Simulation summary

orthorhombic ordered Ge0.25Si0.75 (space group Cmcm, orthorhombic) was studied in DFT (r2SCAN), where its B0 equals 91 GPa.
KCd2AlS4 (space group I-42m) was studied in PET-OMat-S+D3(BJ) (machine-learned potential), where its B0 equals 41 GPa.
rhombohedral LuPSeZr (space group R3m, rhombohedral) was studied in PET-MAD-S 1.6 (machine-learned potential), where its B0 equals 101 GPa.
Within DFT (r2SCAN), CsInTe2 (space group C2) is found to have a B0 of 9 GPa.
orthorhombic BCu2In2 (space group Immm, orthorhombic) was studied in PET-MAD-S 1.6 (machine-learned potential), where its B0 equals 84 GPa.
Within DFT (PBEsol), tetragonal NbPt2Ru (space group P4/mmm, tetragonal) is found to have a B0 of 295 GPa.
Within MACE-MPA-0 (machine-learned potential), rhombohedral AuS2Sc (space group R-3m, rhombohedral) is found to have a B0 of 72 GPa.
Within optPBE-vdW, hexagonal Ni6SbSn (space group P-6m2, hexagonal) is found to have a B0 of 157 GPa.
monoclinic AlGa2O7P (space group Cm, monoclinic) was studied in DFT (PBEsol), where its B0 equals 167 GPa.
tetragonal CMgNiRh2 (space group P4/mmm, tetragonal) was studied in DFT (PBEsol), where its B0 equals 215 GPa.
trigonal Cl6CsPbTl (space group P312, trigonal) was studied in DFT (PBEsol), where its B0 equals 12 GPa.
Within DFT (PBEsol), rhombohedral S5Te2Zn7 (space group R3m, rhombohedral) is found to have a B0 of 67 GPa.